Computed values

a-HfO2 (6.7 OH/nm²), inhibitor layer of hexanethiol (bound by HexSH + OH* → C6H13S* + H2O), 1.19 nm² periodic slab model | ωB97M-V//r2SCAN+rVV10 (remark: r2SCAN+rVV10 missed its lab check on layers' densities and losses; one patch of a glass that a learned potential made) | mean reaction energy of the molecules added between 0 and 0.8 per nm² -0.45 eV | mean reaction energy of the molecules added between 0.8 and 1.7 per nm² -0.42 eV | mean reaction energy of the molecules added between 1.7 and 2.5 per nm² 0.02 eV | mean reaction energy of the molecules added between 2.5 and 3.3 per nm² -0.09 eV
model native oxide of W: a-WO3, 4.1 OH nm⁻², inhibitor layer of aniline (bound by aniline + OH* → C6H6N* + H2O), 1.46 nm² periodic slab model | r2SCAN+rVV10 (remark: this method missed its lab check on layers' densities and losses; one patch of a glass that a learned potential made; this layer may not form) | mean reaction energy of the molecules added between 0 and 0.7 per nm² -0.05 eV | mean reaction energy of the molecules added between 0.7 and 1.4 per nm² -0.19 eV | mean reaction energy of the molecules added between 1.4 and 2 per nm² 0.07 eV | mean reaction energy of the molecules added between 2 and 2.7 per nm² 0.18 eV | mean reaction energy of the molecules added between 2.7 and 3.4 per nm² 0.55 eV
pristine TiN(100), ordered monolayer of the phosphonic acid C18H39O3P (R-PO(OH)2 → RPO3* + H2, R = octadecyl) | r2SCAN+rVV10 on rev-vdW-DF2 geometries (remark: not checked against measurements; a small difference, which magnifies errors; at one density or more, includes a rearrangement of the surface) | differential reaction energy per molecule from 3.74 to 4.48 molecules/nm² (negative = favorable) -3.8 eV
bare Cu(100), ordered monolayer of the phosphonic acid C12H27O3P (R-PO(OH)2 → RPO3H* + ½ H2, R = dodecyl) | optB88-vdW on rev-vdW-DF2 geometries (remark: not checked against measurements; a small difference, which magnifies errors; at one density or more, a proton has passed between the heads, so the equation gives their average form) | differential reaction energy per molecule from 4.51 to 5.26 molecules/nm² (negative = favorable) -3.0 eV
bare Mo(110) slab, inhibitor layer of hexamethyldisilazane (bound by SiMe3(NHSiMe3) → SiC3H10N* + SiC3H9*), 1.54 nm² periodic slab model | r2SCAN+rVV10 (remark: this method missed its lab check on layers' densities and losses) | mean reaction energy of the molecules added between 0 and 0.7 per nm² -2.53 eV | mean reaction energy of the molecules added between 0.7 and 1.3 per nm² -2.38 eV | mean reaction energy of the molecules added between 1.3 and 2 per nm² 0.24 eV
H-capped Si(111) (every first-layer Si bearing a single H), ordered monolayer of the alkene C10H20 (Si-H* + R-CH=CH2 → Si-CH2CH2R*, R = octyl) | BEEF-vdW on rev-vdW-DF2 geometries (remark: not checked against measurements; a small difference, which magnifies errors) | differential reaction energy per molecule from 3.13 to 3.91 molecules/nm² (negative = favorable) -1.9 eV | differential reaction energy per molecule from 3.91 to 5.21 molecules/nm² (negative = favorable) 1.6 eV
amorphous Si3N4 with 4.3×10¹⁴ cm⁻² NH2 and 4.3×10¹⁴ cm⁻² NH, inhibitor layer of chlorotrimethylsilane (bound by SiMe3Cl + H* → SiC3H9* + HCl), 1.16 nm² periodic slab model | rev-vdW-DF2//r2SCAN+rVV10 (remark: r2SCAN+rVV10 missed its lab check on layers' densities and losses; one patch of a glass that a learned potential made; the full layer is unfavourable at 200 °C and 100 Pa; the slab has a lower form; this layer may not form) | mean reaction energy of the molecules added between 1.7 and 2.6 per nm² 0.63 eV | mean reaction energy of the molecules added between 2.6 and 3.4 per nm² 1.10 eV
bare W(110) slab, inhibitor layer of acetone (bound by acetone → C3H5O* + ½ H2), 1.48 nm² periodic slab model | rev-vdW-DF2//r2SCAN+rVV10 (remark: r2SCAN+rVV10 missed its lab check on layers' densities and losses) | mean reaction energy of the molecules added between 0 and 0.7 per nm² -1.84 eV | mean reaction energy of the molecules added between 0.7 and 1.3 per nm² -1.85 eV | mean reaction energy of the molecules added between 1.3 and 2 per nm² -1.95 eV | mean reaction energy of the molecules added between 2 and 2.7 per nm² -2.10 eV | mean reaction energy of the molecules added between 2.7 and 4 per nm² -1.03 eV | mean reaction energy of the molecules added between 4 and 4.7 per nm² -0.72 eV
unmodified rhodium (111), ordered monolayer of the thiol C18H38S (R-SH → RS* + ½ H2, R = octadecyl) | rev-vdW-DF2 (remark: not checked against measurements; a small difference, which magnifies errors) | differential reaction energy per molecule from 4.02 to 4.60 molecules/nm² (negative = favorable) -2.8 eV | differential reaction energy per molecule from 4.60 to 5.36 molecules/nm² (negative = favorable) -2.1 eV
bare Co(0001), inhibitor layer of butanal (bound by butanal → C4H7O* + ½ H2), 1.47 nm² cell | RPBE//r2SCAN+rVV10 (remark: r2SCAN+rVV10 missed its lab check on layers' densities and losses) | mean reaction energy of the molecules added between 4.1 and 4.8 per nm² 0.53 eV | mean reaction energy of the molecules added between 4.8 and 5.4 per nm² 1.16 eV | mean reaction energy of the molecules added between 5.4 and 6.1 per nm² 2.37 eV | mean reaction energy of the molecules added between 6.1 and 6.8 per nm² 4.11 eV
α-quartz SiO2(0001) with a surface concentration of geminal silanols of 9.7 × 10¹⁴ cm⁻², ordered monolayer of the silanetriol C6H7F9O3Si (O-H* + R-Si(OH)3 → O-Si(OH)2R* + H2O, R = 1H,1H,2H,2H-perfluorohexyl) | r2SCAN+rVV10 on rev-vdW-DF2 geometries (remark: not checked against measurements; the silanes aren't cross-linked; a small difference, which magnifies errors) | differential reaction energy per molecule from 2.44 to 3.25 molecules/nm² (negative = favorable) -0.6 eV
bare Ru(0001) slab, inhibitor layer of 1,2,4-triazole (bound by triazole → C2H3N3*), 1.57 nm² periodic slab model | rev-vdW-DF2//r2SCAN+rVV10 (remark: r2SCAN+rVV10 missed its lab check on layers' densities and losses) | mean reaction energy of the molecules added between 0 and 0.6 per nm² -3.25 eV | mean reaction energy of the molecules added between 0.6 and 1.3 per nm² -2.97 eV | mean reaction energy of the molecules added between 1.3 and 1.9 per nm² -2.80 eV | mean reaction energy of the molecules added between 1.9 and 2.5 per nm² -2.99 eV | mean reaction energy of the molecules added between 2.5 and 3.2 per nm² -2.71 eV | mean reaction energy of the molecules added between 3.2 and 3.8 per nm² -2.68 eV
pristine (101) face of TiO2 in the anatase structure, ordered monolayer of the carboxylic acid C19H38O2 (R-COOH → RCOO* + H*, R = octadecyl, H* on a surface anion) | r2SCAN+rVV10 on rev-vdW-DF2 geometries (remark: not checked against measurements; a small difference, which magnifies errors) | differential reaction energy per molecule from 2.58 to 3.45 molecules/nm² (negative = favorable) -2.9 eV | differential reaction energy per molecule from 3.45 to 5.17 molecules/nm² (negative = favorable) -2.6 eV
a-Al2O3 (7.2 OH/nm²), inhibitor layer of isopropanol (bound by iPrOH + OH* → C3H7O* + H2O), 1.11 nm² periodic slab model | optB88-vdW//r2SCAN+rVV10 (remark: r2SCAN+rVV10 missed its lab check on layers' densities and losses; one patch of a glass that a learned potential made; the slab has a lower form) | mean reaction energy of the molecules added between 0 and 0.9 per nm² -0.39 eV | mean reaction energy of the molecules added between 0.9 and 1.8 per nm² -0.30 eV | mean reaction energy of the molecules added between 1.8 and 2.7 per nm² -0.36 eV | mean reaction energy of the molecules added between 2.7 and 3.6 per nm² -0.27 eV | mean reaction energy of the molecules added between 3.6 and 4.5 per nm² 0.37 eV
pristine Cu2O(111), ordered monolayer of the carboxylic acid C9H18O2 (R-COOH → RCOO* + H*, R = octyl, H* on a surface anion) | BEEF-vdW on rev-vdW-DF2 geometries (remark: not checked against measurements; a non-stoichiometric surface may be more stable; a small difference, which magnifies errors; at one density or more, not every molecule is bonded to the surface; at one density or more, protons moved, so the layer isn't quite the equation's product; at one density or more, includes a rearrangement of the surface) | differential reaction energy per molecule from 3.23 to 4.84 molecules/nm² (negative = favorable) -0.8 eV
unmodified iridium (111), ordered monolayer of the thiol C8H18S (R-SH → RS* + ½ H2, R = octyl) | r2SCAN+rVV10 on rev-vdW-DF2 geometries (remark: not checked against measurements; a thicker slab probably binds a little more strongly; a small difference, which magnifies errors) | differential reaction energy per molecule from 3.93 to 4.49 molecules/nm² (negative = favorable) -2.1 eV | differential reaction energy per molecule from 4.49 to 5.24 molecules/nm² (negative = favorable) -1.2 eV
bare wurtzite ZnO(10-10), ordered monolayer of the phosphonic acid C8H19O3P (R-PO(OH)2 → RPO3H* + H*, R = octyl, H* on a surface anion) | optB88-vdW on rev-vdW-DF2 geometries (remark: not checked against measurements; a small difference, which magnifies errors; at one density or more, a proton has passed between the heads, so the equation gives their average form) | differential reaction energy per molecule from 2.98 to 3.98 molecules/nm² (negative = favorable) -3.0 eV
bare monoclinic ZrO2(-111), ordered monolayer of the phosphonic acid C10H6F17O3P (R-PO(OH)2 → RPO3H* + H*, R = 1H,1H,2H,2H-perfluorodecyl, H* on a surface anion) | optB88-vdW on rev-vdW-DF2 geometries (remark: not checked against measurements; a small difference, which magnifies errors; at one density or more, protons moved, so the layer isn't quite the equation's product) | differential reaction energy per molecule from 2.25 to 3.38 molecules/nm² (negative = favorable) -3.3 eV